Formula  Symmetry  Theory  Result
NaGdIn₂Br₆  C2  r2SCAN+rVV10  hole mass (at 3° from [101]) 1.7 m_e; hole mass (at 4° from [10−1]) 14 m_e; hole mass (along b) 18 m_e
AgTiMoO6  P1  r²SCAN  hole mass (at 4° from [01−1]) 1.0 m_e; hole mass (at 4° from a) 2.6 m_e; hole mass (at 11° from [011]) 4.5 m_e
Ca2BiGaO6  P21/c  r²SCAN  hole mass (at 9° from a) 3.0 m_e; hole mass (along b) 3.9 m_e; hole mass (at 9° from the normal to the ab plane) 5.7 m_e
NaPtPuO₆  P3̄1c  r²SCAN  hole mass (in the ab plane) 2.6 m_e; hole mass (along c) 49 m_e
CaZnGe₂N₄  I4̄  r²SCAN  hole mass (in the ab plane) 2.6 m_e; hole mass (along c) 2.8 m_e
Cs2U2O7  C2/m  r²SCAN  hole mass (along b) 2.9 m_e; hole mass (at 4° from a) 3.5 m_e; hole mass (at 4° from the normal to the ab plane) 5.8 m_e
SrCa₂F₆  I4/mmm  r²SCAN  hole mass (in the ab plane) 2.5 m_e; hole mass (along c) 3.6 m_e
Ba₃WO₆  R3̄  r²SCAN  hole mass (in the ab plane) 7.5 m_e; hole mass (along c) 11 m_e
C₁₁H₁₄N₂O₅  P2₁  r2SCAN+rVV10  hole mass (along a) 32 m_e; hole mass (along b) 48 m_e
C14H26N4O8S  P1  r2SCAN+rVV10  hole mass (at 8° from b) 24 m_e
CaSiP₂  P4₁2₁2  r²SCAN  hole mass (in the ab plane) 1.1 m_e; hole mass (along c) 7.1 m_e
BiIn₃S₄  Cc  r2SCAN+rVV10  hole mass (at 9° from a) 1.2 m_e; hole mass (at 9° from the normal to the ab plane) 1.6 m_e; hole mass (along b) 2.8 m_e
BaBi₂F₁₂  P1  r2SCAN+rVV10  hole mass (at 12° from b) 12 m_e; hole mass (at 25° from the normal to the bc plane) 25 m_e
C₁₉H₁₅N₂P  P1̄  r2SCAN+rVV10  hole mass (at 18° from the normal to the ac plane) 4.8 m_e; hole mass (at 17° from a) 23 m_e
Sr₃CaNp₂N₆  C2/m  r²SCAN  hole mass (at 4° from the normal to the ab plane) 7.6 m_e; hole mass (along b) 22 m_e; hole mass (at 4° from a) 41 m_e
C₁₄H₉BrO₃S  P2₁  r2SCAN+rVV10  hole mass (at 2° from a) 5.9 m_e; hole mass (at 2° from the normal to the ab plane) 31 m_e; hole mass (along b) 40 m_e